Calculated properties

[r2SCAN] tetragonal Hf2PdSb3 [P-4m2], Au replacing Pd (Au_Pd), 1/4 substitution: electronic density of states near the Fermi level (within about 0.4 eV) = 0.460 states/eV per atom
[PET-OMat-S (machine-learned potential)] trirutile MgTa2O6, Sn replacing Ta (Sn_Ta), 1/8 substitution: ΔE_sub = 6.08 eV
[PBE0] rhombohedral LiLa2FeO6 [R-3], Zr replacing La (Zr_La), 1/8 substitution (remark: not the ground state; doubtful): calculated max. energy gap near E_F = 3.108 eV
[HSE06] orthorhombic Co4Ni (010) surface [Immm], 5.2 Å slab (remark: doubtful: the cells may be in different spin or electronic states, so their differences needn't come from the stated change): magnetization M = 1.73 μB per atom
[HSE06] tetragonal MgCu2SnSe4 [I-4], S replacing Se (S_Se), 1/16 substitution: calculated max. energy gap near E_F = 1.127 eV, calculated energy of the lowest unoccupied state relative to the highest occupied state = 1.127 eV
[BEEF-vdW] cubic HfFeIrGa [F-43m]: calculated energy of the lowest unoccupied state relative to the highest occupied state = 0.000 eV
[r2SCAN+rVV10] V2WMoTe8 [P3m1]: calculated energy of the lowest unoccupied state relative to the highest occupied state = 0.051 eV
[HSE06] tetragonal Hf2AgCu (110) surface [P4mm], 14.1 Å slab (remark: doubtful: it includes the strain energy of another functional's geometry): surface energy per unit area = 1.82 J/m^2
[rVV10] tetragonal Ba2BiNbO6 [I4/m], Ti replacing Nb (Ti_Nb), 1/4 substitution (remark: doubtful: it includes the strain energy of another functional's geometry): ΔE_sub = 0.37 eV
[LDA] A15 Mo3Ge: electronic density of states near the Fermi level (within about 0.4 eV) = 0.509 states/eV per atom
[r2SCAN+D3(BJ)] rhombohedral BiSbSe2Te [R3m], Ti replacing Sb (Ti_Sb), with 25% titanium: total spin moment m_s of the cell = 1 Bohr magnetons, maximum site-projected spin moment = 0.847 Bohr magnetons
[SevenNet-0 (machine-learned potential)] tetragonal Ti5Fe4Ga [P4/mmm]: Hill shear modulus = 12.82 GPa, Young's modulus E in the Hill approximation = 37.28 GPa, elastic stiffness coefficient c11 = 203.5 GPa, elastic stiffness coefficient c12 = 121.8 GPa, elastic stiffness coefficient c13 = 106.5 GPa, elastic stiffness coefficient c33 = 148.5 GPa
[r2SCAN+SOC] orthorhombic Ba2MgAs2 [Cmc21]: calculated lowest direct bandgap = 1.295 eV
[PET-MAD-S 1.6 (machine-learned potential)] tetragonal LaRhAsF (101) surface [P4/nmm], 10.9 Å slab: surface energy per unit area = 1.14 J/m^2
[WC] trigonal MgPb2Se3 (10-10) surface [P-3m1], 10.8 Å slab (remark: doubtful: it includes the strain energy of another functional's geometry): surface energy per unit area = 0.65 J/m^2
[PBEsol] Au5Ag6In3 [P3m1]: electronic density of states near the Fermi level (within about 0.4 eV) = 0.290 states/eV per atom, Hill shear modulus = 28.93 GPa, Young's modulus E in the Hill approximation = 79.98 GPa, elastic stiffness coefficient c11 = 145.2 GPa, elastic stiffness coefficient c12 = 98.00 GPa, elastic stiffness coefficient c13 = 92.23 GPa